DFT results

A freestanding sheet of Bi<sub>5</sub>SbS<sub>9</sub> (isotropic in-plane strain of +3%) was studied in LAK, where its ionization energy equals 6.54 eV.
A freestanding sheet of MoWTe<sub>4</sub> (isotropic in-plane strain of +2.4%) was studied in DFT-PBE, where its ionization energy equals 4.93 eV.
A freestanding sheet of WSSe was studied in WC (remark: doubtful), where its ionization energy equals 5.80 eV.
A sheet of WMoSe4 was studied in SCAN, where its ionization energy equals 5.41 eV.
A freestanding sheet of CoBr<sub>2</sub> (uniaxial Δa/a<sub>0</sub> = +2.4%, with a the shortest lattice vector) was studied in revPBE, where its ionization energy equals 5.72 eV.
A sheet of ZnGeBr5Cl was studied in LAK (remark: doubtful), where its ionization energy equals 7.39 eV.
Within BLYP, a freestanding sheet of As<sub>2</sub>SeS<sub>2</sub> (isotropic in-plane strain of +2%) is found to have an ionization energy of 5.41 eV.
Within DFT-r2SCAN, a freestanding sheet of MoSe<sub>2</sub> is found to have an ionization energy of 5.57 eV.
A freestanding sheet of GaIn<sub>5</sub>Se<sub>6</sub> (isotropic in-plane strain of +1.2%) was studied in rVV10, where its ionization energy equals 5.97 eV.
Within DFT-r2SCAN, a freestanding sheet of Bi<sub>2</sub>MnS<sub>4</sub> is found to have an ionization energy of 5.92 eV.
Within DFT-HSE06, a sheet of MoTe2 (-0.5% biaxial strain in its plane) is found to have an ionization energy of 5.20 eV.
Within HSE06@PBE, a freestanding sheet of Sn<sub>5</sub>CdO<sub>6</sub> (at the lattice parameters of MgSn<sub>5</sub>O<sub>6</sub>) (remark: doubtful) is found to have an ionization energy of 5.59 eV.
Within DFT-r2SCAN, a freestanding sheet of ZrHfSe<sub>4</sub> is found to have an ionization energy of 5.82 eV.
A freestanding sheet of BiSb<sub>3</sub>S<sub>6</sub> was studied in DFT-PBE (remark: doubtful), where its ionization energy equals 6.02 eV.
A sheet of Ga3As3H2 was studied in DFT-PBEsol (remark: doubtful), where its ionization energy equals 3.66 eV.
A free-standing 2D crystal of GeBiSbTe₄ was studied in DFT-PBEsol (remark: doubtful), where its ionization energy equals 5.15 eV.